First-principles data

formula & case & functional & remark & energy above the bulk rutile polymorph (P42/mnm) plus free H₂O at 0 K [meV per cation] & E_rel of the parent bulk (ref. bulk rutile, P42/mnm) [meV per cation] \\
\hline
self-supporting (110)-cut sheet of tetragonal anatase (I41/amd) TiO₂ made up of 12 layers of cations & 1 H₂O adsorbed on each surface per 25 Å² cell & HSE06 on r2SCAN+rVV10 geometries & not checked against measurements; these methods wrongly put other TiO2 phases below rutile & -4.1 & -91.7 \\